DFT results

- Hf2Te3 (P21/m), (100) surface, 13.9 Å film: SG4 E_vac − E_F 4.16 eV
- SnB₂O₃F₂ (#157), 2D form, 2-layer stack: mBEEF (remark: doubtful) E_vac − E_F 11.07 eV
- MnSn (P6/mmm), (10-11) surface, 7.4 Å film: r2SCAN E_vac − E_F 4.32 eV
- Ir3Zn2 (R-3m), (10-11) surface, 9.4 Å film: PBEsol E_vac − E_F 4.99 eV
- Mo₂VSe₆ (#8), 2D form, 2-layer stack: BEEF-vdW E_vac − E_F 5.60 eV
- MnCoAlB₂(010) surface (#38), 10.1 Å slab: r2SCAN E_vac − E_F 4.85 eV
- Sc3NiAl3Si2, (10-10) film, about 11 Å thick (on the ordered crystal's own axes), with Y for the outermost Sc: r²SCAN-L E_vac − E_F 2.76 eV
- TaMo₆(100) surface (#139), 4.7 Å slab: HSE06 E_vac − E_F 3.68 eV
- CeAgSi₂(001) surface (#63), 8.3 Å slab: HSE06 (remark: doubtful) E_vac − E_F 3.84 eV
- Fe₂Ir(001) surface (#63), 10.1 Å slab: r2SCAN (remark: not the ground state; doubtful) E_vac − E_F 4.97 eV
- Y4PdZn2Al, (10-10) film, about 7 Å thick ({211} on the underlying cubic axes), with In for the outermost Al: r2SCAN E_vac − E_F 3.26 eV
- Zr4Al (I4/m), (001) surface, 4.2 Å film: r2SCAN E_vac − E_F 3.31 eV
- Ca₈PN₄(001) surface (#216), 5.2 Å slab: PBEsol (remark: doubtful) E_vac − E_F 2.32 eV
- Sr2AgGe2 (C2/m), (001) surface, 9.8 Å film: HISS E_vac − E_F 3.15 eV
- Hf₂TiSe₂Te₄, neutral Ti-on-Te antisite (next to 3 Hf) in a sheet, 27-atom simulation cell: HSE06 (remark: doubtful) E_vac − E_F 4.25 eV
- δ′-dititanium nitride(101) surface, 3.7 Å slab: PBEsol E_vac − E_F 2.93 eV